Calculated properties

r2SCAN+rVV10 run on (0001)-oriented wurtzite-type Ga0.67Sc0.33N between Hf(0001) electrodes at zero bias, 8 cation planes thick, ordered alloy with zigzag chains of the rarer cation, hcp Hf strained to fit the film, single domain (remark: this method missed its lab check; an interface reacted; rough, as the potential in the film isn't linear; includes any change in the interface's bonding) finished: change in electron Schottky barrier height on polarization reversal (P away from minus toward the electrode) = -0.45 eV, λ_eff = -0.017 Å
PBEsol on r2SCAN+rVV10 geometries run on shorted Hf0.5Zr0.5O2-based FeCAP (Pca21 phase, (111) orientation) with Rh(111) electrodes, 6 cation planes thick, ordered alloy, fcc Rh strained to fit the film, abrupt single-domain model, polarization counted from cubic fluorite, with 1/2 O removed and 1/2 F added for each outermost cation at its top interface, at the top electrode (remark: the same calculation in r2SCAN+rVV10 missed its lab check; includes any change in the interface's bonding) finished: change in electron Schottky barrier height on polarization reversal (P away from minus toward the electrode) = -0.22 eV
spin-polarized r2SCAN+rVV10 on geometries relaxed without spin run on a shorted capacitor of wurtzite Al0.67Sc0.33N (0001) on Pt(111) and under Nb-ended NbN(111), 8 cation planes thick, ordered alloy with zigzag chains of the rarer cation, fcc Pt and rock-salt NbN strained to fit the film, abrupt single-domain model, at the bottom electrode (remark: the same calculation in r2SCAN+rVV10 missed its lab check; the top electrode is strained by up to 5.0%; a band edge is near the Fermi level in r2SCAN+rVV10, so carriers may spill into the film; includes any change in the interface's bonding) finished: change in electron Schottky barrier height on polarization reversal (P away from minus toward the electrode) = -0.64 eV
TASK on r2SCAN+rVV10 geometries run on shorted capacitor of wurtzite Al0.67Sc0.33N (0001) on Pt(111) and under W-ended WN(0001), 8 cation planes thick, ordered alloy with zigzag chains of the rarer cation, fcc Pt and NiAs-type WN strained to fit the film, abrupt single-domain model, at the top electrode (remark: the same calculation in r2SCAN+rVV10 missed its lab check; includes any change in the interface's bonding) finished: change in electron Schottky barrier height on polarization reversal (P away from minus toward the electrode) = -0.82 eV